DFT results

* C2H8ONI (P-1, No. 2): r2SCAN+rVV10 formation energy relative to the convex hull 100 meV/atom, E_coh per atom 3.75 eV atom⁻¹, density 2.36 g/cm^3, formation energy per atom including spin-orbit coupling -0.424 eV atom⁻¹
* Li2CuAs2 (C2/m): r2SCAN volume per atom 16.6 Å³/atom
* EuPb3 (Pm-3m, No. 221): r2SCAN real part ε1 of the complex permittivity for 633 nm light -28, imaginary dielectric function ε2(633 nm) 19
* Bi4HgS7 (Cm, No. 8): r2SCAN shifted to the HSE06 gap+SOC long-wavelength refractive index 3.64, ε∞ 13.2, n at 589 nm 4.64, long-wavelength Δn 0.429, Δn(589 nm) 0.589, direct-transition absorption onset at α = 1 × 10⁴ cm⁻¹ 1.28 eV
* Au4GaSn (Cmc21, No. 36): r2SCAN density of electronic states at εF 0.35 per eV per atom
* Ca7MnN6 (Pbcn, No. 60): r2SCAN electron band mass 5.50 m_0
* Mo2Rh2Pt5 (C2/m): r2SCAN plasma frequency ωp 3.70 eV, rms band velocity at the Fermi level 3.06 ×10⁵ m/s, product of resistivity and mean free path 12.4 ×10⁻¹⁶ Ω m², lowest Drude plasma frequency 3.31 eV, Drude plasma energy (maximum over directions) 4.36 eV, ρλ along the most favorable axis 9.32 ×10⁻¹⁶ Ω m²
* C12H14CoN4O6 (P-1, No. 2): r2SCAN+rVV10 calculated smallest direct band-gap energy Eg,dir 1.48 eV
* C6H12FeN8O8 (P-1, No. 2): r2SCAN+rVV10 shifted to the HSE06 gap principal refractive index at 589 nm (23° from a) 1.53, refractive index at 589 nm for light polarized at 24° to b 2.10, 589 nm refractive index for polarization 51° off the c-axis 2.34
* V4Ga5Al (P4/m): r2SCAN electric field gradient Vzz at V -0.68 ×10²¹ V/m², quadrupole asymmetry parameter for vanadium 0.60, magnitude of CQ(V) 0.853 MHz, highest-frequency V NQR line 0.176 MHz, electric field gradient Vzz at Al -2.01 ×10²¹ V/m², quadrupole asymmetry parameter for aluminum 0.00
* ScHf3Rh4 (Pmmm): r2SCAN electric field gradient Vzz at Sc 1.45 ×10²¹ V/m², quadrupole asymmetry parameter for scandium 0.89, magnitude of CQ(Sc) 7.70 MHz, highest-frequency Sc NQR line 1.51 MHz
* CaMn4Sn6 (I-42m, No. 121): r2SCAN modulus of the Mn atomic spin moment with SO coupling 3.35 Bohr magnetons
* Y2SiAt2 (R-3m, No. 166): r2SCAN+rVV10 electron band mass 0.36 m_0
* Ni9Pt2Sb (P4/mmm, No. 123): r2SCAN total DOS at the Fermi energy calculated with SOC 1.14 per eV per atom
* Ba4SrAl5Ge (P-6m2, No. 187): r2SCAN imaginary part of the interband dielectric function at 3 eV 14, imaginary part of the interband dielectric function at 5 eV 4.3
* Ca2Ag3AuGa4 (P-4m2, No. 115): r2SCAN average QTAIM charge of Ca 1.44 e, average QTAIM charge of Ag -0.68 e, average QTAIM charge of Au -0.99 e, average QTAIM charge of Ga 0.04 e
* Ba2BiNbO6 (C2/m, No. 12): r2SCAN elastic stiffness C44 27.0 GPa, elastic stiffness C55 67.1 GPa, elastic stiffness C66 29.7 GPa, elastic stiffness C15 7.9 GPa, elastic stiffness C25 -15.4 GPa, elastic stiffness C35 -12.1 GPa
* MoRu6Ga5 (Immm, No. 71): r2SCAN Mo 4d PDOS per atom integrated over occupied states 4.8, occupied Mo 4d band center relative to the Fermi level -3.77 eV, Ru 4d PDOS per atom integrated over occupied states 7.4, occupied Ru 4d band center relative to the Fermi level -2.36 eV, Ga 4s PDOS per atom integrated over occupied states 1.0, occupied Ga 4s band center relative to the Fermi level -7.61 eV
* Sc2In3PuTe6 (C2/m, No. 12): r2SCAN+rVV10 electron DOS effective mass 5.7 m_0, effective density of states in the conduction band at room temperature 3.4e+20 cm⁻³, energy offset of the next same-spin conduction band 0.00 eV, hole mass 1.1 m_0, effective hole mass for density of states calculations 2.0 m_0, 300 K effective density of valence-band states NV 7.2e+19 cm⁻³
* K4CoIr3S8 (R-3m): r2SCAN formation energy per atom -0.85 eV atom⁻¹
* ScPtZn2 (Pmmn, No. 59): r2SCAN total DOS at the Fermi energy calculated with SOC 0.38 per eV per atom, cohesive energy including spin-orbit coupling 3.77 eV atom⁻¹
* LaCuGa5 (P4/mmm, No. 123): r2SCAN optical reflectivity R at 450 nm 69 %, optical reflectivity R at 550 nm 73 %, optical reflectivity R at 633 nm 72 %, optical reflectivity R at 650 nm 72 %
* Ge7Si9 (Pm): r2SCAN average QTAIM charge of Ge -0.21 e, average QTAIM charge of Si 0.16 e
* NiRh2Cu (P4mm): r2SCAN Ni 3d PDOS per atom integrated over occupied states 8.8, occupied Ni 3d band center relative to the Fermi level -1.97 eV, Rh 4d PDOS per atom integrated over occupied states 8.2, occupied Rh 4d band center relative to the Fermi level -3.05 eV, Cu 3d PDOS per atom integrated over occupied states 9.7, occupied Cu 3d band center relative to the Fermi level -2.78 eV